SiO2(101) (α-cristobalite, 4.9 single silanols/nm²), band of the skeletal bend at CH bonded to two C and Hf (the lower in wavenumber of 2 such; 4 modes per cell) at the reacting site before the step O-Hf(C5H5)2Cl* + H2O → O-Hf(C5H5)2(OH)* + HCl (earlier: HfCp2Cl2 binds at O-H and loses Cl as HCl), 1.6 nm² surface cell by PBEsol (remark: not checked against measurements; rough, from few k-points) -> I_IR per cell (in-plane, x + y) 16 km/mol
ordered ZnSe0.25S0.75 (space group P-43m), silicon on the sulfur site (SiS), alloy with an ordered atomic arrangement by r²SCAN with HSE06 band edges -> zero-phonon line for hole capture in charge state -1 1.69 eV, relaxation energy E_rel (hole capture, initial charge -1) 0.38 eV, mean energy of the phonons coupled to hole capture by a centre of charge -1 21 meV, lower limit of the Huang-Rhys parameter for hole capture at q = -1 17.6, classical NMP hole-capture barrier (initial charge state -1) 1.15 eV, emission FWHM at 300 K for hole capture in charge state -1 0.34 eV
surface decomposition of MoOBr* to MoO* + Br* on the Si termination of Mo5Si3(110) by harmonic transition-state theory on optB88-vdW//rev-vdW-DF2 (remark: the same calculation in rev-vdW-DF2 missed its lab check on barriers; the barrier may be too low, as DFT didn't follow the whole path) -> lg(k_fwd/s⁻¹) at 200 °C 0.6, lg(k_fwd/s⁻¹) at 300 °C 2.9, lg(k_fwd/s⁻¹) at 400 °C 4.4, 300 °C reverse rate constant per site at unit coverages, log10(k/s⁻¹) 3.8
GaAlAs2 (P-4m2) with Be on 12.5% of the Ga sites (1.4×10²¹ cm⁻³), ordered alloy, periodic array of neutral dopants, at the undoped r2SCAN lattice, no spin-orbit coupling by TASK on r²SCAN geometries (remark: not checked against measurements) -> Γ-valley offset from the conduction band edge in the undoped material 0.159 eV, Δ(E_Γ − E_c) of the Γ conduction valley on doping -0.019 eV, energy of the electron valley a fraction 0.94 from Γ toward M, referenced to the CBM, undoped host 0.352 eV, Δ energy of the conduction valley 0.94 of the way from Γ to M above the CBM, doped vs. undoped -0.049 eV
Si0.5Ge0.5(100) in which the dimer Si carries OH and the dimer Ge carries H, alternating sides along the row, band of the bend of GeH bonded to Ge and two Si (2 modes per cell) at the reacting site before the step O-H* + SiMe3(NMe2) → O-SiMe3* + HNMe2, 1.2 nm² surface cell by rev-vdW-DF2 (remark: not checked against measurements; one random arrangement of the alloy) -> IR intensity per cell with the field normal to the surface 0.7 km/mol
one Ne atom on free-standing graphene with a single C vacancy by r²SCAN+rVV10 (remark: a lower path may be missing) -> vibrational zero-point correction to the saddle-point energy for permeation, measured from the free gas 0.051 eV
EtSH adsorbed on Si(111), with one F on each top Si atom, non-dissociative adsorption, θ = 0.87 nm⁻² by r²SCAN+rVV10 (remark: not checked against measurements; an idealized termination) -> electronic adsorption energy ΔE_ads, exothermic negative -0.33 eV
solid Ru(C20H28) (C20H28 has SMILES CC(C)(C)C([c-]1cccc1)C([c-]1cccc1)C(C)(C)C), molecular crystal, space group P21212, 2 formula units per primitive cell, an ordered model of a disordered crystal by r²SCAN-D4//rev-vdW-DF2 (remark: the same calculation in rev-vdW-DF2 missed its lab check on differences between like compounds; melting and decomposition are ignored; this method overstates metal-organics' vapor pressures, on average over tenfold) -> base-10 logarithm of the vapor pressure in Pa at 25 °C -2.0, base-10 logarithm of the vapor pressure in Pa at 125 °C 2.5, base-10 logarithm of the vapor pressure in Pa at 175 °C 4.0, base-10 logarithm of the vapor pressure in Pa at 225 °C 5.1, sublimation point at 1 Torr 387 K